DFT results

| compound | system | functional | remark | result |
|---|---|---|---|---|
| Ir(111) surface, no adsorbates or surface termination groups | reaction W(CO)5* → W(CO)4* + CO* (further dissociation; following W(CO)6 → W(CO)5* + CO*; the grafted W is bonded to three Ir of the surface), 1.02 nm² cell | r2SCAN+rVV10 | not checked against measurements | net energy change on reaction, ΔE -0.47 eV; ΔE to the best-site product found -0.63 eV |
| gallium nitride (GaN) | substitutional Os on the Ga site (Os_Ga), net spin 1 μB at charge +2 and 0 μB at charge +1 | DD-r2SCAN | - | ε(2+/+) − E_v 1.24 eV; E_c − ε(2+/+) 2.45 eV |
| adsorbate-free Si(100) with buckled Si-Si dimers in a p(2×2) arrangement | reacted SiCl4 (split into Cl3Si (on Si) and Cl (on Si)), coverage 0.85 per nm² | r2SCAN on r2SCAN+rVV10 geometries | other products may be lower | E_vac(with adsorbate) − E_vac(without adsorbate) 0.23 eV |
| wurtzite AlN with Y on 41.7% of the cation sites | stress-free, one quasi-random Al28Y20N48 cell | HSE06 | - | stiffened longitudinal acoustic velocity along c 7.46 km s⁻¹ |